Q: What does HSE06 on r2SCAN geometries give for Mg_i in amorphous La₂Si₂O₇ (EF halfway between the valence and conduction band edges) (remark: not checked against measurements; a learned potential made the glass)?
A: The most stable charge state is 2 e.

Task: estimate the G0W0@ωB97X-D3(BJ)//ωB97X-D3(BJ) result for gaseous ZnHI (name: hydridoiodozinc).
Answer: ionisation energy of occupied level 1, counted from the highest, degenerate levels grouped 9.9 eV

Task: estimate the r²SCAN result for an O atom (bonded to 1 In and 2 Ga; 3.47 Å from the defect) at an O vacancy holding one H (charge -1; as H on metal; the missing O was bonded to 4 Ga; nearest metals Ga at 1.4 Å, Ga at 1.8 Å, Ga at 2.3 Å, Ga at 2.5 Å and Ga at 3.3 Å) in a-In-Ga-O (cation ratio In:Ga = 1:5) (remark: not checked against measurements; a learned potential made the glass; it may ionize in a larger cell; metals trap two of the electrons, and in HSE06 such forms are almost never as stable as charge +1; without the cell's charged background, about 0.2 eV higher per unit of positive charge; with the core hole its sign may differ).
Answer: ΔEB(O 1s, initial state) with respect to the pristine-film O average -0.64 eV and change in the atom's initial-state O 1s binding energy on introducing the defect -0.07 eV

Task: estimate the LAK on r2SCAN geometries result for an O atom (bonded to 1 In and 3 Zn at 1.99 to 2.38 Å) in a-In–Ga–Zn–O with cation ratio In:Ga:Zn = 5:1:6 (non-defective cell, melt-quench realization 7) (remark: such values missed their lab check; a learned potential made the glass; the sign means little, as η is near 1).
Answer: oxygen-17 quadrupolar coupling C_Q -3.30 MHz

Task: estimate the DD-r2SCAN result for W on Al's site in wurtzite AlN (P63mc) (net spin 3 μB at charge 0 and 4 μB at charge -1) (remark: the spin is unsure; such barriers missed their lab check, and real ones can be far lower).
Answer: classical barrier for electron capture at charge state 0 (configuration-coordinate diagram) 0.53 eV and electron capture barrier from Marcus theory (initial charge state 0) 0.15 eV

Task: estimate the LAK on r2SCAN geometries result for an In atom (neighbours O at 2.09, 2.12, 2.20, 2.22 and 2.44 Å; nearest metal In at 3.17 Å; 4.61 Å from the defect) at an O vacancy holding one H (charge 0; as H on metal; the missing O was bonded to 2 Ga and 1 Zn; nearest metals Zn at 1.8 Å, Ga at 2.0 Å, Ga at 2.8 Å, Ga at 3.7 Å and Ga at 4.0 Å) in low-density amorphous InGaZnO₄ (5.24 g/cm³) (remark: not checked against measurements; a learned potential made the glass; the isotropic part lacks core polarization; this form is never the stable one in HSE06).
Answer: isotropic hyperfine constant A_iso of ¹¹⁵In 41.9 MHz, ¹¹⁵In hyperfine coupling tensor principal component (smallest in magnitude) 41.6 MHz, ¹¹⁵In A-tensor principal value (middle by absolute value) 41.8 MHz and strongest principal hyperfine coupling to the indium-115 nucleus 42.4 MHz

Q: What does PBEsol on HSE06 geometries give for the F_O–Mg_Hf pair in ZrHfO₄ (Pc, No. 7) (ferroelectric orthorhombic phase with alternating (001) planes of Hf and Zr, q = 0, S = 1/2, at the O site neighboring 1 Hf and 2 Zr at 2.11 Å on average, near-C1 symmetry) (remark: this charge is never the stable one)?
A: The integrated spin density summed over all F sites is 0.00 electrons, the integrated spin density summed over all Hf sites is -0.01 electrons, the integrated spin density summed over all Mg sites is 0.00 electrons, the integrated spin density summed over all O sites is 1.03 electrons and the integrated spin density summed over all Zr sites is -0.02 electrons.

Q: What does r2SCAN+rVV10 give for a surface O atom (bonded to H, and to C of the adsorbate; accepting an H bond from O, donating an H bond to O; 1.3 Å above the adsorbate-free surface's top heavy atom) beside reacted MeCHO (turned into C2H5O2 (with OH from the slab, on Ti)) on TiO₂(001) (anatase, hydroxylated, terminal OH at 4.7 nm⁻²) (adsorbed at an areal density of 0.78/nm²) (remark: the real surface's full reconstruction is left out; other products may be lower)?
A: The O–H bond length is 0.98 Å, the bond length between surface O and adsorbate C is 1.42 Å, the H···A distance as acceptor A in O–H···A is 1.61 Å and the H-bond distance between its own H and the accepting O atom is 1.88 Å.

Task: estimate the LDA result for ZrO₂:(Ba,W) in the polar Pca2₁ phase, on 3.12% and 3.12% of cation sites respectively (stress-free, Zr₃₀BaWO₆₄ SQS supercell, one configuration) (remark: not checked against measurements).
Answer: mean optical dielectric constant 5.57

Q: What does a mean-field microkinetic model on r2SCAN+rVV10//rev-vdW-DF2 (worse than guessing on published processes) give for CoSi₂-on-CoSi₂(110) thermal ALD (Co/Si-terminated starting surface, CoH(PF₃)₄ pulse then SiH₃N(CH₃)₂ pulse) (doses: 10 Pa for 2 s then 100 Pa for 10 s, with 5 s purges) (remark: this model missed its lab check; growth from the precursor alone may be false; some by-products' volatility is assumed; saturation is unsure, as dense layers rebuild the surface; no growth of CoSi2, with solid C favoured; that may be false, as this functional puts deposition too far uphill)?
A: The net growth per cycle (GPC) of Co at 100 °C is 0.00 atoms/nm², the net growth per cycle (GPC) of Si at 100 °C is 0.00 atoms/nm², the net growth per cycle (GPC) of Co at 200 °C is 0.00 atoms/nm², the net growth per cycle (GPC) of Si at 200 °C is 0.00 atoms/nm², the net growth per cycle (GPC) of Co at 300 °C is 0.00 atoms/nm² and the net growth per cycle (GPC) of Si at 300 °C is 0.00 atoms/nm².

Q: What does HSE06 ΔSCF on r2SCAN+rVV10 geometries give for an N atom (in a molecule with no bond to the surface; bonded to 2 H and C; accepting an H bond from O, donating 2 H bonds to O) of intact adsorbed (3-aminopropyl)triethoxysilane on silylated SiO₂ (α-cristobalite, (101) face) with 2.4 –OSi(CH₃)₃ and 2.4 residual OH per nm² (adsorbed at an areal density of 0.61/nm²) (remark: its lab check passed, but had no case like this; one of several forms of this termination)?
A: The binding energy Eb of the nitrogen 1s level with respect to the vacuum level of the surface without adsorbates (calibrated to one measured line) is 403.95 eV.

Q: What does r²SCAN give for B interstitial at the coincidence-site interface between Si-terminated CoSi₂(111) and N-terminated WC-type TaN(0001) (area per solute 0.86 nm², supercell with 7:12 surface cells, rotation angle 10.9°, in-plane strains in TaN of -2.2% and -2.2%) (remark: not checked against measurements; an idealized interface, with no sites tried inside the TaN; it's nearly two separate defects in one place; a lower structure may exist; the clean interface may be only metastable; on the faces it's nearly two separate defects; the conductor would break within itself first; the fracture surfaces are metastable)?
A: The free-surface segregation energy from its most stable form, which pushes one Co off its site into an interstice, in bulk CoSi2 (negative if bound) (solute on the CoSi2 fracture surface) is -0.78 eV.

Q: What does transition-state theory on r2SCAN+rVV10 give for a single adatom of Zn at a step of type A (square microfacet) on Cu(111) (remark: this method missed its lab check on barriers; only a scale, as the barrier is under 3 kT)?
A: The terrace hopping rate per path at 25 °C is 1.8e+11 s⁻¹, the terrace hopping rate per path at 100 °C is 2.8e+11 s⁻¹, the terrace hopping rate per path at 250 °C is 4.6e+11 s⁻¹ and the terrace hopping rate per path at 400 °C is 6e+11 s⁻¹.

Q: What does PBEsol give for Siᵢ diffusion in cubic Y₂O₃ (path: the lowest for long-range travel, charge 0) (remark: a rival form or path lies close; not checked against measurements)?
A: The migration volume ΔVm = ∂Em/∂P is 0.2 Å3, the strain derivative of the migration barrier for biaxial strain in the (001) plane (tensile positive), minimum over orientations is -42 meV/%, the strain derivative of the migration barrier for biaxial strain in the (001) plane (tensile positive), maximum over orientations is 49 meV/%, the lowest (signed) strain coefficient of the migration energy among orientations, under uniaxial tension along [110] is -43 meV/% and the largest (most positive) strain coefficient of the migration energy among orientations, under uniaxial tension along [110] is 54 meV/%.

Q: What does r2SCAN+rVV10 on rescaled r2SCAN geometries give for a Clᵢ center in ZrSi₂ (Cmcm, No. 63) (lowest-energy site, Cl referenced to HCl with H₂ as by-product) (remark: not checked against measurements)?
A: The solution energy E_sol excluding zero-point energy is 4.67 eV and the energy of solution corrected for zero-point vibrations using r2SCAN frequencies is 4.67 eV.

Task: estimate the r²SCAN result for an O atom (bonded to 2 Ga and 1 Zn; 2.83 Å from the defect) at interstitial H (charge -1; as H on metal; nearest metals Zn at 1.6 Å, Zn at 1.9 Å, Ga at 2.5 Å, Zn at 2.6 Å and Ga at 3.0 Å) in a-In–Ga–Zn–O with cation ratio In:Ga:Zn = 1:1:2 (remark: such values missed their lab check; a learned potential made the glass; usually not the lowest form at this charge).
Answer: oxygen-17 quadrupolar coupling C_Q 4.17 MHz and electric field gradient asymmetry parameter 0.49